First-principles data

PET-OMAD-S (machine-learned potential) run on GaZn2Rh (P2_1/m, no. 11) finished: lowest optical phonon at the zone centre (negative if imaginary) = 55.22 cm⁻¹
PBEsol run on CoSc2Mg (P4/mmm, no. 123) finished: lowest optical phonon at the zone centre (negative if imaginary) = 129.9 cm⁻¹
PET-MAD-S 1.6 (machine-learned potential) run on FrAgS (Cmcm) finished: lowest optical phonon at the zone centre (negative if imaginary) = 40.75 cm⁻¹
PET-MAD-S 1.6 (machine-learned potential) run on Zr4ScN5 (I4/m, no. 87) finished: lowest optical phonon at the zone centre (negative if imaginary) = 167.5 cm⁻¹
Stillinger-Weber (force field) run on CdZn2SeTe2 (I-4m2) finished: lowest optical phonon at the zone centre (negative if imaginary) = 70.76 cm⁻¹
SevenNet-0 (machine-learned potential) run on Sc2N (R-3m, no. 166) finished: lowest optical phonon at the zone centre (negative if imaginary) = 59.01 cm⁻¹
SevenNet-0 (machine-learned potential) run on Nb2BAs (P6_3/mmc, no. 194) finished: lowest optical phonon at the zone centre (negative if imaginary) = 61.10 cm⁻¹
r2SCAN run on Co4Fe (P-3m1, no. 164) finished: lowest optical phonon at the zone centre (negative if imaginary) = -51.25 cm⁻¹
MACE-MPA-0 (machine-learned potential) run on HgIn6Te4 (P-1, no. 2) finished: lowest optical phonon at the zone centre (negative if imaginary) = 14.67 cm⁻¹
PET-MAD-S 1.6 (machine-learned potential) run on SnAg6Sr2 (P-3m1, no. 164) finished: lowest optical phonon at the zone centre (negative if imaginary) = 58.80 cm⁻¹
PET-MAD-S 1.6+D3(BJ) (machine-learned potential) run on PtHf2Se4Te2 (Cm, no. 8) finished: lowest optical phonon at the zone centre (negative if imaginary) = 47.47 cm⁻¹
PBEsol run on NiBaSi (Cmce, no. 64) finished: lowest optical phonon at the zone centre (negative if imaginary) = 36.86 cm⁻¹
LDA run on LaAt3 (Cmcm, no. 63) finished: lowest optical phonon at the zone centre (negative if imaginary) = 37.25 cm⁻¹
PET-OMat-S (machine-learned potential) run on HfBa2S2Se2 (I4/mmm, no. 139) finished: lowest optical phonon at the zone centre (negative if imaginary) = 54.34 cm⁻¹
MACE-MPA-0 (machine-learned potential) run on Zn5STe4 (Imm2, no. 44) finished: lowest optical phonon at the zone centre (negative if imaginary) = 42.00 cm⁻¹
PET-MAD-S 1.6 (machine-learned potential) run on AlZn2SrSi (I4mm, no. 107) finished: lowest optical phonon at the zone centre (negative if imaginary) = 79.38 cm⁻¹
PBEsol run on SrY2Ni4Ga2 (C2/m) finished: lowest optical phonon at the zone centre (negative if imaginary) = 87.93 cm⁻¹
SevenNet-l3i5 (machine-learned potential) run on Ba7Sb4O (C2/m, no. 12) finished: lowest optical phonon at the zone centre (negative if imaginary) = -51.68 cm⁻¹
LDA run on Cd2RbCsP2 (P-3m1, no. 164) finished: lowest optical phonon at the zone centre (negative if imaginary) = 48.36 cm⁻¹
PET-OMat-S (machine-learned potential) run on Cu2MgGeSe4 (I-42m, no. 121) finished: lowest optical phonon at the zone centre (negative if imaginary) = 57.72 cm⁻¹
PBEsol run on RbPtO6I (P312) finished: lowest optical phonon at the zone centre (negative if imaginary) = 67.15 cm⁻¹
PET-OMat-S (machine-learned potential) run on AlW2V3 (P4/mmm, no. 123) finished: lowest optical phonon at the zone centre (negative if imaginary) = 97.59 cm⁻¹
PBEsol run on CuMoTiHf (P4mm, no. 99) finished: lowest optical phonon at the zone centre (negative if imaginary) = 108.3 cm⁻¹
PET-OMat-S (machine-learned potential) run on Tl3Na2Br5 (C2/m, no. 12) finished: lowest optical phonon at the zone centre (negative if imaginary) = 26.87 cm⁻¹